Calculated properties

## the gas-phase reaction Si(CH3)3(OH) → Si(CH2)(CH3)2(OH) + H
r2SCAN-D4//PBE0-D3(BJ) results
remark: not checked against measurements
heat of reaction, ΔH, at 298 K: 404.6 kJ mol⁻¹

## gas-phase reaction MoCl4 + SiH4 → MoHCl3 + SiH3Cl
ωB97M-V//PBE0-D3(BJ) results
remark: not checked against measurements
ΔrH(298 K): 14.0 kJ mol⁻¹
reaction Gibbs free energy at 298 K and 1 bar: 6 kJ mol⁻¹
reaction Gibbs free energy at 500 K and 1 bar: -1 kJ mol⁻¹
reaction Gibbs free energy at 700 K and 1 bar: -8 kJ mol⁻¹

## gas-phase reaction Ga(NEt2)3 → GaH(NEt2)2 + EtN=CHMe
ωB97M-V//PBE0-D3(BJ) results
remark: not checked against measurements
ΔrH(298 K): 92.3 kJ mol⁻¹
reaction Gibbs free energy at 298 K and 1 bar: 34 kJ mol⁻¹
reaction Gibbs free energy at 500 K and 1 bar: -8 kJ mol⁻¹
reaction Gibbs free energy at 700 K and 1 bar: -51 kJ mol⁻¹

## gas-phase reaction HfI4 + HCl → HfClI3 + HI
CCSD(T)//ωB97X-D3(BJ) results
remark: the same calculation in ωB97M-V missed its lab check on transition metals' reaction enthalpies
reaction enthalpy ΔH_r (298 K): -9.9 kJ mol⁻¹

## gas-phase reaction Al(Me-amd)Cl2 → Al(Me-amd)Cl + Cl, Me-amd: N,N'-dimethylacetamidinate
optB88-vdW//PBE0-D3(BJ) results
remark: not checked against measurements
heat of reaction, ΔH, at 298 K: 496.5 kJ mol⁻¹

## gas-phase reaction InH3 + NH3 → InH2(NH2) + H2
r2SCAN-D4//PBE0-D3(BJ) results
remark: not checked against measurements
ΔrH(298 K): -13.6 kJ mol⁻¹

## gas-phase abstraction Ru(cymene)(chd) + H → Ru(cyclo[C(CH(CH3)2)CHCHC(CH2)CHCH])(chd) + H2, chd: 1,3-cyclohexadiene, cymene: p-cymene
PW6B95-D3(BJ)//ωB97X-D3(BJ) results
remark: the same calculation in ωB97M-V missed its lab check on transition metals' reaction enthalpies
reaction enthalpy ΔH_r (298 K): -58.2 kJ mol⁻¹

## gas-phase reaction SbH2(NiPr2) → SbH + HNiPr2
ωB97M-V//PBE0-D3(BJ) results
remark: not checked against measurements
ΔrH(298 K): 61.3 kJ mol⁻¹
reaction Gibbs free energy at 298 K and 1 bar: 16 kJ mol⁻¹
reaction Gibbs free energy at 500 K and 1 bar: -15 kJ mol⁻¹
reaction Gibbs free energy at 700 K and 1 bar: -46 kJ mol⁻¹

## oxygen atom transfer between MoCl4 and N2O to give MoOCl4 and N2 in the gas phase
PW6B95-D3(BJ)//ωB97X-D3(BJ) results
remark: the same calculation in ωB97M-V missed its lab check on transition metals' reaction enthalpies
reaction enthalpy ΔH_r (298 K): -247.9 kJ mol⁻¹

## exchange reaction WOCl4(g) + SiH2Cl2(g) → WH(O)Cl3(g) + SiHCl3(g)
CCSD(T)//ωB97X-D3(BJ) results
remark: not checked against measurements
reaction enthalpy ΔH_r (298 K): -16.7 kJ mol⁻¹

## gas-phase reaction Al(NEtMe)3 → AlH(NEtMe)2 + MeN=CHMe
PBE0-D3(BJ) results
remark: not checked against measurements
ΔrH(298 K): 149.5 kJ mol⁻¹
ΔS(298 K, 1 bar) for the reaction: 178 J/(mol K)

## the gas-phase insertion ScBr3 + SiCl2 → Sc(SiBrCl2)Br2
ωB97M-V//ωB97X-D3(BJ) results
remark: this method missed its lab check on transition metals' reaction enthalpies; the bond is only partly broken in the product
reaction enthalpy ΔH_r (298 K): -83.0 kJ mol⁻¹
free enthalpy of reaction Δ_rG at 100 °C and 1 bar: -21.3 kJ mol⁻¹
free enthalpy of reaction Δ_rG at 200 °C and 1 bar: -3.8 kJ mol⁻¹
free enthalpy of reaction Δ_rG at 300 °C and 1 bar: 13.6 kJ mol⁻¹
free enthalpy of reaction Δ_rG at 400 °C and 1 bar: 30.9 kJ mol⁻¹

## gas-phase reaction HF + cyclo[OSiH2OSiH2] → HOSiH2OSiH2F, second reactant: a molecular model of a siloxane ring of two Si; surface modeled: silica
r2SCAN-D4//ωB97X-D3(BJ) results
remark: not checked against measurements
reaction enthalpy ΔH_r (298 K): -170.3 kJ mol⁻¹

## gas-phase reaction Sr(NEtMe)2 → SrH(NEtMe) + MeN=CHMe
ωB97M(2)//PBE0-D3(BJ) results
remark: not checked against measurements
ΔrH(298 K): 152.2 kJ mol⁻¹

## exchange reaction B(CH3)3(g) + Zn(C2H5)2(g) → B(CH2CH3)(CH3)2(g) + Zn(C2H5)(CH3)(g)
PBE0-D3(BJ)//ωB97X-D3(BJ) results
remark: not checked against measurements
reaction enthalpy ΔH_r (298 K): -12.0 kJ mol⁻¹

## the gas-phase reaction Ir(EtCp)(cod) + H2 → IrH(cod) + EtCpH, cod: 1,5-cyclooctadiene
r2SCAN-D4//PBE0-D3(BJ) results
remark: not checked against measurements
ΔrH(298 K): 228.2 kJ mol⁻¹

## gas-phase reaction CH3NC(CH3)NCH2 → CH3NCCH2 + CH2NH
ωB97M-V//PBE0-D3(BJ) results
remark: not checked against measurements
heat of reaction, ΔH, at 298 K: 125.0 kJ mol⁻¹

## gas-phase reaction Hf(MeCp)2(CH3)2 + B(OH)(OSiH3)2 → Hf(OB(OSiH3)2)(MeCp)(CH3)2 + MeCpH, second reactant: a molecular model of boron's hydroxyl; surface modeled: silica; MeCpH: 1-methylcyclopentadiene
r2SCAN-D4//ωB97X-D3(BJ) results
remark: not checked against measurements
reaction enthalpy ΔH_r (298 K): -3.0 kJ mol⁻¹

## the gas-phase reaction Zr(NHMe)(OMe)3 → ZrH(OMe)3 + HN=CH2
CCSD(T)//PBE0-D3(BJ) results
remark: not checked against measurements
ΔrH(298 K): 192.7 kJ mol⁻¹

## oxygen atom transfer between Ru(C6H6) and N2O to give RuO(C6H6) and N2 in the gas phase
ωB97M-V//ωB97X-D3(BJ) (ωB97X-V for some structures) results
remark: this method missed its lab check on transition metals' reaction enthalpies
reaction enthalpy ΔH_r (298 K): -327.7 kJ mol⁻¹
free enthalpy of reaction Δ_rG at 100 °C and 1 bar: -328.8 kJ mol⁻¹
free enthalpy of reaction Δ_rG at 200 °C and 1 bar: -328.7 kJ mol⁻¹
free enthalpy of reaction Δ_rG at 300 °C and 1 bar: -328.6 kJ mol⁻¹
free enthalpy of reaction Δ_rG at 400 °C and 1 bar: -328.5 kJ mol⁻¹

## gas-phase reaction SiMe3Cl + H2O → SiMe3(OH) + HCl
PBE0-D3(BJ) results
ΔrH(298 K): 16.9 kJ mol⁻¹
ΔS(298 K, 1 bar) for the reaction: 6 J/(mol K)

## gas-phase insertion reaction of SiH2 with Si(CH3)4 giving CH3SiH2Si(CH3)2CH3
CCSD(T)//ωB97X-D3(BJ) results
reaction enthalpy ΔH_r (298 K): -211.2 kJ mol⁻¹

## exchange reaction SiF4(g) + Al(CH3)2Cl(g) → SiClF3(g) + Al(CH3)2F(g)
CCSD(T)//ωB97X-D3(BJ) results
remark: not checked against measurements
reaction enthalpy ΔH_r (298 K): 35.1 kJ mol⁻¹

## gas-phase reaction SeH(OSiMe3) → Se + SiMe3(OH)
ωB97M-V//PBE0-D3(BJ) results
remark: not checked against measurements
ΔrH(298 K): 81.6 kJ mol⁻¹
reaction Gibbs free energy at 298 K and 1 bar: 45 kJ mol⁻¹
reaction Gibbs free energy at 500 K and 1 bar: 20 kJ mol⁻¹
reaction Gibbs free energy at 700 K and 1 bar: -6 kJ mol⁻¹

## gas-phase reaction Si(NMe2)4 + H2S → Si(NMe2)3(SH) + HNMe2
ωB97M-V//PBE0-D3(BJ) results
remark: not checked against measurements
ΔrH(298 K): 7.0 kJ mol⁻¹
reaction Gibbs free energy at 298 K and 1 bar: -5 kJ mol⁻¹
reaction Gibbs free energy at 500 K and 1 bar: -13 kJ mol⁻¹
reaction Gibbs free energy at 700 K and 1 bar: -22 kJ mol⁻¹

## gas-phase reaction OCHNCO → NCHO + CO
PBE0-D3(BJ) results
remark: not checked against measurements
heat of reaction, ΔH, at 298 K: 379.8 kJ mol⁻¹
reaction entropy change, ΔS_r, at 298 K and 1 bar: 159 J/(mol K)

## the gas-phase reaction Hf(CH3)2Cp2 + SiCl(OSiH3)3 → Hf(CH3)Cp2Cl + Si(CH3)(OSiH3)3, second reactant: a molecular model of a chloride; surface modeled: silica
PBE0-D3(BJ)//ωB97X-D3(BJ) results
remark: not checked against measurements
reaction enthalpy ΔH_r (298 K): -117.6 kJ mol⁻¹

## gas-phase reaction ZrCl3(OtBu) → ZrCl3(OH) + Me2C=CH2
PBE0-D3(BJ) results
remark: not checked against measurements
ΔrH(298 K): 90.8 kJ mol⁻¹
ΔS(298 K, 1 bar) for the reaction: 179 J/(mol K)

## the gas-phase reaction WBr4 → WBr3 + Br
CCSD(T)//PBE0-D3(BJ) results
remark: not checked against measurements
heat of reaction, ΔH, at 298 K: 307.7 kJ mol⁻¹

## the gas-phase reaction GaMe2Et → GaHMe2 + C2H4
CCSD(T)//PBE0-D3(BJ) results
remark: not checked against measurements
ΔrH(298 K): 109.9 kJ mol⁻¹

## the gas-phase reaction HF + cyclo[OSiH2OSiH2OSiH2] → HOSiH2OSiH2OSiH2F, second reactant: a molecular model of a siloxane ring of three Si; surface modeled: silica
r2SCAN-D4//ωB97X-D3(BJ) results
remark: not checked against measurements
reaction enthalpy ΔH_r (298 K): -61.7 kJ mol⁻¹

## gas-phase reaction AlMe2(OEt) → AlMe2(OH) + C2H4
ωB97M(2)//PBE0-D3(BJ) results
remark: not checked against measurements
ΔrH(298 K): 52.5 kJ mol⁻¹